Relaxed structures from a DFT study of these cases:
- C on O's site with added H near the interface of amorphous HfO2 on amorphous In3GaZn2O8
- C on O's site near the interface of amorphous HfO2 on amorphous In3GaZn2O8

They can include metastable forms and reference structures, such as a clean host or a free molecule. Learned potentials proposed many of the starting structures, and made any amorphous part.

A periodic cell (CGa10Hf40In30O159Zn20, charge +6), relaxed in r2SCAN:
260
Lattice="11 0 0 0 11 0 0 0 26.6804" pbc="T T T"
O 5.245 3.319 0.003
In 1.731 9.278 0.184
O 4.354 5.811 0.366
O 5.032 0.019 0.5
Ga 0.84 4.102 0.758
O 3.417 8.268 0.766
In 9.636 1.852 0.928
O 10.515 5.454 0.946
Zn 4.946 1.802 1.163
O 0.39 7.815 1.232
O 7.039 5.468 1.404
O 7.416 9.65 1.491
Zn 6.926 7.514 1.581
O 0.617 10.298 1.745
In 9.565 9.416 1.785
In 1.864 0.984 1.9
Zn 5.723 4.144 1.894
In 4.794 9.51 1.905
O 0.577 2.653 1.953
Zn 7.192 0.525 2.061
O 1.954 5.039 2.056
In 3.64 6.545 2.143
O 8.816 7.415 2.244
In 8.85 5.209 2.34
O 9.221 0.433 2.428
O 6.42 2.348 2.387
Ga 0.722 6.418 2.447
O 3.517 2.089 2.571
O 9.108 3.176 2.8
O 5.312 7.665 2.884
O 3.018 10.383 2.948
Zn 3.052 3.811 3.288
O 4.651 4.959 3.333
O 2.093 7.334 3.435
In 1.347 9.232 3.407
O 5.698 10.78 3.376
O 10.581 5.73 3.716
Zn 4.12 0.749 3.93
Zn 7.538 2.483 3.908
In 10.934 3.483 3.947
O 10.282 9.197 3.976
O 0.633 1.331 4.302
O 7.947 5.477 4.33
In 9.887 0.255 4.441
In 5.923 6.305 4.528
In 9.211 7.347 4.473
O 7.876 0.65 4.789
O 1.937 3.676 4.94
O 7.25 7.947 4.926
In 6.705 9.864 4.935
O 1.962 9.273 5.536
O 7.177 3.028 5.747
O 3.956 6.575 5.66
O 3.503 1.021 5.751
O 9.911 3.677 5.766
Ga 3.599 8.276 5.775
Ga 8.176 4.566 5.949
In 1.635 1.75 6.037
O 4.83 9.559 5.955
In 2.646 5.085 6.311
O 6.306 5.387 6.442
O 9.726 7.736 6.509
O 9.95 0.324 6.616
C 1.89 9.525 6.814
In 7.904 1.293 6.857
Zn 5.591 3.477 6.912
Ga 4.555 0.135 6.951
Zn 9.375 9.52 7.046
O 7.445 10.129 7.012
O 5.771 1.446 7.294
O 1.454 10.579 7.295
O 1.021 5.486 7.464
O 2.511 8.622 7.532
O 3.835 4.004 7.581
O 8.695 5.127 7.712
In 10.579 3.955 7.76
O 0.98 2.294 7.937
Zn 6.107 6.309 8.017
Ga 9.054 6.914 7.971
O 9.054 2.347 8.268
In 10.556 0.726 8.686
O 7.455 7.588 8.726
O 4.524 10.369 8.659
In 6.675 9.667 8.858
O 6.177 3.638 9.023
Zn 1.301 6.536 9.007
O 9.853 9.732 8.981
Zn 5.606 1.643 9.275
O 10.334 6.884 9.336
Zn 2.09 2.159 9.542
In 2.701 9.785 9.53
O 7.153 0.576 9.588
In 4.282 4.391 9.632
In 8.107 3.648 9.668
O 5.189 6.425 9.723
O 10.181 4.217 9.925
O 1.484 0.326 9.991
O 3.962 2.248 10.055
O 2.6 5.613 10.187
O 1.449 8.174 10.151
Ga 10.541 8.651 10.269
O 10.065 1.081 10.669
Ga 9.776 5.902 10.875
In 6.971 7.132 10.932
O 6.369 9.123 10.864
O 7.982 5.342 11.132
In 3.716 7.199 11.128
O 1.581 2.852 11.296
O 9.11 7.767 11.303
In 8.128 0.733 11.363
O 3.587 9.302 11.428
O 8.302 2.801 11.693
In 10.482 2.948 11.712
Zn 0.64 0.375 11.783
Ga 5.217 10.089 11.895
O 4.053 4.18 12.049
O 10.959 9.533 12.008
In 1.948 4.76 12.078
O 5.626 0.89 12.227
In 3.845 2.073 12.179
O 10.837 5.274 12.247
O 5.396 6.853 12.484
Zn 7.991 4.282 12.945
O 2.57 6.662 12.89
In 1.342 8.343 12.977
O 7.948 10.536 13.001
O 10.806 1.438 13.201
In 9.154 8.787 13.155
Ga 4.957 5.22 13.285
O 2.634 0.925 13.397
O 6.312 4.113 13.753
O 5.211 9.838 13.75
O 10.686 7.505 13.931
O 1.254 3.929 13.954
O 7.748 7.569 13.998
Zn 5.93 7.999 14.088
Hf 6.437 0.417 14.383
O 9.222 4.486 14.402
Hf 10.96 5.561 14.438
Zn 3.362 10.415 14.441
Hf 1.23 2.026 14.691
O 2.369 8.709 14.729
Zn 9.908 0.644 14.876
O 5.168 1.9 15.042
O 4.305 5.363 15.006
O 0.63 10.886 15.348
O 8.17 0.346 15.419
Zn 8.278 6.715 15.61
Hf 3.215 7.05 15.592
O 10.531 2.397 15.693
O 4.996 8.008 15.741
Hf 5.835 3.894 15.775
O 1.494 5.974 15.81
O 2.503 2.356 16.211
O 5.913 10.785 16.233
O 7.484 2.734 16.296
O 9.978 5.91 16.259
O 3.162 10.704 16.346
O 6.953 5.431 16.392
Hf 9.255 3.807 16.466
Hf 1.397 9.724 16.79
Hf 4.371 1.211 16.908
O 7.697 7.954 17.057
O 4.692 3.395 17.331
Hf 5.88 8.95 17.309
Hf 7.833 0.893 17.375
O 2.6 7.867 17.371
O 10.862 8.261 17.392
O 0.155 4.118 17.582
Hf 0.625 6.351 17.687
O 9.56 10.681 17.66
Hf 2.034 3.302 17.914
O 9.258 2.094 18.221
O 8.637 4.627 18.215
O 5.99 1.291 18.341
Hf 7.106 6.017 18.383
Hf 9.103 8.802 18.364
O 5.363 7.398 18.477
O 1.336 10.677 18.519
O 4.552 9.935 18.575
O 7.296 10.051 18.558
O 3.389 1.887 18.691
O 2.203 5.178 18.691
O 0.91 2.143 19.123
Hf 10.516 0.568 19.27
O 6.006 4.818 19.37
Hf 5.268 3.007 19.478
Hf 10.075 3.684 19.46
O 10.705 5.871 19.511
O 8.389 7.187 19.5
Hf 3.659 8.174 19.458
O 1.541 7.728 19.782
O 10.059 9.493 20.013
Hf 2.546 0.69 20.143
Hf 5.949 10.744 20.098
O 6.855 2.425 20.523
O 9.842 1.951 20.702
Hf 1.576 5.778 20.65
O 3.668 6.565 20.669
O 4.55 1.064 20.759
O 8.743 4.512 20.753
O 2.759 9.725 20.78
O 0.669 0.199 21.028
O 0.514 3.994 21.04
O 5.13 9.065 20.958
O 4.327 3.7 21.172
Hf 9.331 6.354 21.17
Hf 0.742 9.077 21.221
O 7.397 10.696 21.419
O 2.329 1.949 21.746
O 0.15 6.967 21.895
Hf 7.517 3.474 22.007
Hf 0.339 2.148 22.09
O 8.049 7.616 22.1
Hf 4.449 5.5 22.243
O 6.46 5.209 22.404
O 2.307 5.601 22.54
Hf 3.936 9.153 22.63
Hf 4.182 2.183 22.686
Hf 8.235 9.524 22.679
O 10.25 9.397 22.808
O 1.996 8.559 22.85
O 4.212 0.055 23.137
O 8.902 5.391 23.122
O 6.231 2.359 23.287
O 8.95 2.604 23.279
O 4.819 7.379 23.308
O 0.659 0.667 23.729
O 4.111 4.074 23.674
O 0.477 3.256 23.823
Hf 7.296 6.597 23.803
Hf 1.416 6.841 23.8
O 7.287 8.639 24.291
O 8.649 10.893 24.284
Hf 9.762 4.181 24.53
O 3.271 1.887 24.61
Hf 7.571 1.681 24.677
Hf 10.544 10.269 24.679
O 6.163 0.18 24.934
O 10.991 5.896 24.896
O 3.727 9.21 24.901
O 5.805 5.825 25.026
O 2.842 6.283 25.077
Hf 4.15 0.136 25.254
Hf 1.209 1.923 25.265
O 0.594 8.477 25.25
O 8.069 3.494 25.501
Hf 3.871 4.358 25.638
O 8.469 6.307 25.557
Hf 4.518 7.396 25.605
Hf 7.301 9.856 26.068
O 10.837 0.621 26.167
O 10.626 3.173 26.223
O 2.191 3.525 26.331
Zn 6.961 4.856 26.259
Hf 10.162 7.1 26.293
O 9.308 9.085 26.275
O 2.387 0.342 26.501
O 6.022 8.314 26.637
O 7.93 0.938 26.659

A periodic cell (CGa10Hf40In30O159Zn20, charge +5, net moment 1 μB), relaxed in r2SCAN:
260
Lattice="11 0 0 0 11 0 0 0 26.6804" pbc="T T T"
O 5.201 3.335 0.029
In 1.704 9.277 0.163
O 4.304 5.831 0.355
O 4.991 0.007 0.519
Ga 0.805 4.078 0.727
O 3.4 8.295 0.777
In 9.613 1.839 0.916
O 10.477 5.431 0.914
Zn 4.933 1.798 1.161
O 0.369 7.798 1.179
O 6.989 5.428 1.383
Zn 6.889 7.485 1.534
O 7.376 9.671 1.476
In 9.538 9.415 1.763
O 0.624 10.268 1.763
In 1.842 0.968 1.927
O 0.543 2.63 1.92
Zn 5.7 4.132 1.971
O 1.917 5.005 2.014
In 4.779 9.519 1.958
Zn 7.179 0.51 2.112
In 3.606 6.549 2.143
O 8.782 7.394 2.138
In 8.799 5.205 2.325
O 9.214 0.434 2.426
O 6.387 2.324 2.425
Ga 0.669 6.385 2.385
O 3.497 2.088 2.581
O 9.082 3.178 2.786
O 5.312 7.645 2.821
O 3.001 10.387 3.006
Zn 3.018 3.823 3.264
O 4.604 4.988 3.374
O 2.024 7.25 3.393
In 1.373 9.155 3.398
O 5.688 10.77 3.455
O 10.523 5.727 3.668
Zn 7.556 2.475 3.922
In 10.906 3.509 3.927
O 10.218 9.164 3.867
Zn 4.114 0.768 3.955
O 0.638 1.393 4.297
O 7.889 5.525 4.314
In 9.938 0.22 4.431
In 9.155 7.363 4.434
In 5.828 6.414 4.579
O 7.932 0.654 4.814
O 1.929 3.761 4.929
O 7.213 8.001 4.898
In 6.667 9.909 5.062
O 1.186 9.436 5.573
O 7.199 3.055 5.746
O 3.888 6.776 5.702
O 3.503 1.041 5.772
O 9.909 3.731 5.755
Ga 8.162 4.617 5.933
In 1.675 1.887 6.005
O 4.846 9.559 6.21
In 2.687 5.183 6.294
O 6.285 5.425 6.439
O 9.706 7.731 6.465
C 1.923 9.632 6.522
O 10.104 0.302 6.601
Ga 3.671 8.25 6.696
In 7.956 1.321 6.86
Zn 5.606 3.48 6.907
Ga 4.523 0.205 7.049
Zn 9.475 9.519 7.043
O 7.552 10.16 7.047
O 5.817 1.461 7.286
O 1.891 10.457 7.441
O 3.842 4.014 7.544
O 1.067 5.5 7.484
In 10.619 4 7.742
O 8.694 5.155 7.708
O 1.024 2.298 7.93
Ga 9.114 6.936 7.974
Zn 6.206 6.266 8.073
O 9.115 2.357 8.242
O 3.033 7.931 8.379
In 10.621 0.743 8.675
O 7.51 7.615 8.733
O 4.589 10.5 8.788
In 6.701 9.694 8.864
O 6.22 3.63 8.992
Zn 1.482 6.663 8.974
O 9.957 9.744 8.972
Zn 5.659 1.624 9.297
O 10.426 6.93 9.305
Zn 2.135 2.12 9.534
O 7.236 0.591 9.602
In 4.309 4.38 9.605
In 2.742 9.695 9.559
In 8.146 3.651 9.653
O 5.321 6.327 9.791
O 10.224 4.227 9.887
O 1.549 0.282 10.002
O 4 2.265 10.027
O 2.656 5.622 10.225
Ga 10.532 8.69 10.333
O 1.372 8.171 10.542
O 10.145 1.133 10.644
Ga 9.866 5.914 10.825
In 7.048 7.132 10.949
O 6.41 9.114 10.861
O 8.07 5.344 11.114
In 3.818 7.175 11.107
O 1.643 2.847 11.29
O 9.151 7.76 11.318
In 8.235 0.735 11.366
O 3.643 9.258 11.459
O 8.345 2.806 11.67
In 10.536 2.99 11.695
Zn 0.695 0.401 11.798
Ga 5.258 10.089 11.882
O 4.102 4.155 12.047
In 3.824 2.061 12.146
In 2.015 4.767 12.097
O 10.857 9.648 12.09
O 5.604 0.895 12.223
O 10.89 5.249 12.216
O 5.471 6.845 12.498
In 1.368 8.322 12.796
Zn 8.024 4.287 12.912
O 2.677 6.636 12.984
O 7.934 10.556 12.991
O 10.791 1.483 13.19
In 9.192 8.811 13.186
Ga 5.001 5.207 13.266
O 2.603 0.909 13.363
O 5.229 9.84 13.745
O 6.361 4.111 13.751
O 1.272 3.917 13.941
O 10.748 7.473 13.856
O 7.777 7.617 14.025
Zn 5.944 8.003 14.093
Hf 6.427 0.43 14.356
O 9.233 4.504 14.387
Hf 10.981 5.558 14.415
Zn 3.35 10.391 14.385
O 2.31 8.735 14.63
Hf 1.226 2.014 14.685
Zn 9.884 0.684 14.839
O 5.158 1.913 15.031
O 4.321 5.347 14.979
O 8.158 0.362 15.404
Hf 3.17 7.04 15.434
O 0.601 10.924 15.351
Zn 8.297 6.714 15.607
O 10.53 2.42 15.685
O 4.945 7.999 15.713
Hf 5.83 3.9 15.758
O 1.505 5.931 15.808
O 2.503 2.364 16.2
O 9.995 5.925 16.242
O 5.905 10.795 16.219
O 7.483 2.746 16.289
O 3.155 10.707 16.298
Hf 9.255 3.825 16.446
O 6.953 5.437 16.373
Hf 1.393 9.722 16.742
Hf 4.355 1.216 16.882
O 7.665 7.955 17.042
O 4.694 3.397 17.322
O 2.54 7.856 17.275
Hf 5.843 8.947 17.271
Hf 7.813 0.902 17.357
O 10.831 8.279 17.365
O 0.147 4.126 17.58
Hf 0.651 6.393 17.668
O 9.524 10.687 17.65
Hf 2.02 3.313 17.897
O 9.248 2.099 18.206
O 8.625 4.637 18.2
O 5.97 1.29 18.331
Hf 9.074 8.806 18.341
Hf 7.086 6.019 18.363
O 5.335 7.399 18.456
O 4.518 9.93 18.547
O 7.263 10.044 18.538
O 1.321 10.671 18.486
O 3.375 1.892 18.674
O 2.204 5.177 18.695
O 0.902 2.14 19.105
Hf 10.504 0.571 19.24
Hf 10.061 3.689 19.439
O 5.989 4.822 19.358
Hf 3.641 8.166 19.431
Hf 5.248 3.011 19.461
O 10.694 5.877 19.492
O 8.366 7.189 19.483
O 1.522 7.722 19.732
O 10.038 9.489 19.99
Hf 2.526 0.686 20.113
Hf 5.924 10.736 20.068
O 6.836 2.433 20.508
Hf 1.552 5.774 20.633
O 4.529 1.056 20.742
O 9.83 1.948 20.68
O 8.726 4.511 20.738
O 3.644 6.578 20.675
O 2.734 9.717 20.754
O 5.101 9.056 20.929
O 0.651 0.193 21.002
O 0.498 3.992 21.023
Hf 9.308 6.355 21.147
O 4.307 3.698 21.164
Hf 0.721 9.074 21.19
O 7.362 10.69 21.399
O 2.31 1.939 21.726
O 0.128 6.972 21.871
Hf 7.492 3.483 21.993
Hf 0.321 2.144 22.069
O 8.022 7.61 22.083
Hf 4.415 5.492 22.242
O 6.426 5.209 22.396
O 2.274 5.596 22.53
Hf 3.912 9.144 22.606
Hf 4.159 2.168 22.672
Hf 8.212 9.518 22.653
O 1.971 8.556 22.826
O 10.227 9.397 22.78
O 4.199 0.038 23.128
O 8.867 5.388 23.104
O 6.206 2.353 23.268
O 8.924 2.601 23.255
O 4.802 7.385 23.301
O 0.629 0.661 23.709
O 4.079 4.059 23.671
O 0.45 3.248 23.803
Hf 7.259 6.599 23.796
Hf 1.381 6.844 23.785
O 7.268 8.646 24.266
O 8.62 10.893 24.259
Hf 9.734 4.177 24.506
O 3.238 1.859 24.586
Hf 7.548 1.677 24.656
Hf 10.514 10.261 24.657
O 6.128 0.19 24.942
O 10.951 5.898 24.876
O 3.677 9.205 24.897
O 5.758 5.816 25.015
O 2.809 6.287 25.056
Hf 1.183 1.906 25.25
O 0.561 8.476 25.224
Hf 4.118 0.125 25.255
O 8.032 3.496 25.466
O 8.421 6.305 25.54
Hf 3.841 4.371 25.634
Hf 4.484 7.403 25.607
Hf 7.275 9.863 26.059
O 10.819 0.594 26.155
O 10.589 3.15 26.193
Zn 6.897 4.817 26.247
O 2.156 3.524 26.288
Hf 10.114 7.096 26.281
O 9.278 9.091 26.254
O 2.363 0.349 26.504
O 7.912 0.948 26.639
O 6.018 8.304 26.593

A periodic cell (CGa10Hf40In30O159Zn20, charge +6), relaxed in r2SCAN:
260
Lattice="11 0 0 0 11 0 0 0 26.6804" pbc="T T T"
O 5.204 3.324 0.046
In 1.7 9.266 0.185
O 4.302 5.814 0.354
O 5.035 10.985 0.504
Ga 0.815 4.071 0.74
O 3.406 8.267 0.759
In 9.616 1.835 0.934
O 10.501 5.401 0.934
Zn 4.916 1.777 1.155
O 0.398 7.794 1.169
O 6.976 5.41 1.407
Zn 6.898 7.462 1.482
O 7.372 9.62 1.494
O 8.84 7.338 1.655
In 9.576 9.398 1.752
O 0.632 10.256 1.816
In 1.842 0.966 1.938
O 0.538 2.614 1.909
In 4.768 9.492 1.943
Zn 5.692 4.099 1.981
Zn 7.159 0.47 2.087
O 1.921 4.988 2.052
In 3.614 6.518 2.152
In 8.811 5.213 2.332
O 9.174 0.393 2.419
O 6.408 2.281 2.425
Ga 0.69 6.394 2.384
O 3.509 2.087 2.572
O 9.085 3.18 2.79
O 5.339 7.617 2.783
O 3.042 10.386 2.952
Zn 3.02 3.8 3.324
O 4.618 4.963 3.384
O 2.046 7.253 3.398
O 5.715 10.747 3.422
In 1.412 9.162 3.464
O 10.498 5.8 3.659
O 10.186 9.082 3.85
Zn 4.136 0.756 3.943
Zn 7.573 2.45 3.935
In 10.917 3.493 3.948
O 0.558 1.405 4.258
O 7.907 5.547 4.311
In 9.924 0.153 4.449
In 5.82 6.436 4.597
In 9.217 7.322 4.588
O 7.927 0.645 4.819
O 7.264 8.019 4.773
O 1.915 3.685 4.958
In 6.656 9.899 5.096
O 1.313 9.943 5.419
O 3.544 1.079 5.746
O 7.218 3.054 5.749
O 3.903 6.75 5.736
O 9.912 3.788 5.751
Ga 8.167 4.624 5.947
In 1.612 1.679 6.004
O 4.877 9.514 6.246
In 2.71 5.125 6.296
O 6.321 5.431 6.437
C 1.998 9.627 6.431
O 10.085 0.331 6.612
O 9.755 7.747 6.551
Ga 3.495 8.273 6.649
In 7.975 1.305 6.886
Zn 5.635 3.46 6.912
Ga 4.521 0.179 7.022
Zn 9.495 9.541 7.104
O 7.576 10.137 7.053
O 5.833 1.445 7.255
O 1.93 10.427 7.434
O 1.097 5.499 7.487
O 3.905 4.027 7.562
In 10.648 4.002 7.743
O 8.71 5.156 7.723
O 1.039 2.293 7.916
Ga 9.11 6.929 8.032
Zn 6.154 6.298 8.058
O 9.143 2.366 8.249
O 3.146 7.893 8.465
In 10.654 0.75 8.692
O 7.496 7.617 8.734
In 6.662 9.688 8.848
O 4.603 10.561 8.8
O 6.237 3.591 8.991
Zn 1.529 6.677 8.962
O 9.98 9.763 9.006
Zn 5.646 1.594 9.274
O 10.445 6.929 9.326
Zn 2.141 2.132 9.529
In 2.728 9.71 9.487
O 7.251 0.585 9.572
In 8.159 3.663 9.648
In 4.34 4.37 9.628
O 5.353 6.294 9.804
O 10.24 4.232 9.895
O 1.55 0.295 10.016
O 4.002 2.265 10.028
O 2.669 5.607 10.241
Ga 10.549 8.688 10.349
O 1.376 8.163 10.562
O 10.147 1.138 10.663
Ga 9.883 5.916 10.839
O 6.405 9.12 10.859
In 7.053 7.136 10.951
In 3.814 7.215 11.018
O 8.085 5.349 11.124
In 8.218 0.736 11.349
O 1.65 2.845 11.306
O 9.155 7.767 11.326
O 3.622 9.282 11.436
O 8.351 2.806 11.671
In 10.541 3.001 11.692
Zn 0.69 0.406 11.793
Ga 5.236 10.091 11.865
In 3.819 2.056 12.134
O 4.112 4.144 12.06
In 2.033 4.775 12.108
O 10.865 9.656 12.112
O 5.606 0.894 12.225
O 10.902 5.248 12.233
O 5.449 6.865 12.479
In 1.377 8.318 12.792
Zn 8.026 4.286 12.906
O 2.683 6.638 13.028
O 7.95 10.579 13.002
O 10.792 1.489 13.199
In 9.194 8.816 13.187
Ga 4.999 5.229 13.253
O 2.61 0.915 13.38
O 5.222 9.844 13.737
O 6.371 4.153 13.767
O 10.747 7.47 13.866
O 1.276 3.915 13.957
O 7.768 7.638 14.032
Zn 5.928 8.005 14.072
Hf 6.424 0.431 14.338
O 9.235 4.502 14.396
Hf 10.984 5.558 14.42
Zn 3.355 10.379 14.381
O 2.285 8.75 14.648
Hf 1.247 2.008 14.671
Zn 9.873 0.683 14.819
O 5.171 1.928 15.037
O 4.318 5.347 14.977
O 8.148 0.392 15.41
Hf 3.158 7.031 15.403
O 0.591 10.948 15.369
Zn 8.296 6.723 15.597
O 10.512 2.425 15.673
O 4.929 7.999 15.703
Hf 5.815 3.917 15.757
O 1.498 5.933 15.823
O 2.498 2.365 16.202
O 5.902 10.798 16.217
O 7.472 2.77 16.321
O 9.98 5.925 16.266
O 3.157 10.713 16.299
Hf 9.249 3.826 16.442
O 6.957 5.445 16.381
Hf 1.396 9.727 16.733
Hf 4.352 1.225 16.87
O 7.65 7.959 17.045
O 4.67 3.41 17.331
O 2.532 7.852 17.282
Hf 5.824 8.952 17.252
Hf 7.796 0.91 17.357
O 10.824 8.294 17.365
O 0.15 4.119 17.578
Hf 0.662 6.418 17.674
O 9.507 10.706 17.663
Hf 2.03 3.321 17.897
O 9.247 2.122 18.202
O 8.633 4.661 18.22
O 5.956 1.288 18.335
Hf 7.065 6.063 18.347
Hf 9.066 8.818 18.338
O 5.331 7.389 18.454
O 4.505 9.911 18.547
O 7.247 10.042 18.534
O 1.319 10.674 18.489
O 3.369 1.885 18.674
O 2.196 5.182 18.707
O 0.902 2.145 19.107
Hf 10.505 0.571 19.246
O 6.021 4.799 19.338
Hf 10.093 3.684 19.444
Hf 3.618 8.156 19.417
Hf 5.226 2.994 19.46
O 10.689 5.872 19.492
O 8.363 7.194 19.479
O 1.502 7.716 19.732
O 10.029 9.493 19.993
Hf 2.523 0.678 20.11
Hf 5.911 10.706 20.064
O 6.839 2.468 20.508
Hf 1.544 5.776 20.648
O 4.54 1.063 20.738
O 9.837 1.946 20.687
O 8.731 4.498 20.727
O 3.629 6.574 20.675
O 2.73 9.706 20.75
O 5.095 9.042 20.933
O 0.652 0.189 21.007
O 0.503 3.989 21.032
Hf 9.298 6.353 21.141
O 4.293 3.706 21.156
Hf 0.711 9.074 21.199
O 7.357 10.699 21.389
O 2.309 1.934 21.726
O 0.108 6.969 21.877
Hf 7.5 3.511 22.012
Hf 0.322 2.138 22.084
O 8.025 7.615 22.084
Hf 4.389 5.494 22.251
O 6.405 5.218 22.384
O 2.257 5.611 22.548
Hf 3.899 9.134 22.608
Hf 8.21 9.53 22.647
Hf 4.152 2.166 22.671
O 1.958 8.546 22.83
O 10.222 9.406 22.785
O 4.18 0.035 23.123
O 8.835 5.359 23.084
O 6.207 2.365 23.265
O 8.911 2.604 23.272
O 4.808 7.376 23.302
O 0.621 0.668 23.721
O 4.066 4.05 23.668
O 0.441 3.254 23.811
Hf 7.23 6.603 23.778
Hf 1.341 6.846 23.818
O 7.252 8.657 24.253
O 8.607 10.901 24.263
Hf 9.729 4.187 24.53
O 3.24 1.859 24.595
Hf 7.54 1.686 24.657
Hf 10.507 10.253 24.671
O 6.121 0.2 24.921
O 10.914 5.902 24.91
O 3.684 9.197 24.886
O 5.737 5.799 25.014
O 2.798 6.281 25.061
Hf 4.112 0.118 25.25
O 0.55 8.482 25.24
Hf 1.173 1.907 25.26
O 8.028 3.48 25.502
O 8.384 6.273 25.503
Hf 3.843 4.355 25.636
Hf 4.463 7.393 25.604
Hf 7.264 9.867 26.026
O 10.825 0.584 26.178
O 10.583 3.135 26.194
O 9.268 9.131 26.228
O 2.157 3.521 26.294
Zn 6.899 4.832 26.251
Hf 10.033 7.105 26.349
O 2.373 0.332 26.516
O 6.024 8.301 26.576
O 7.894 0.914 26.675
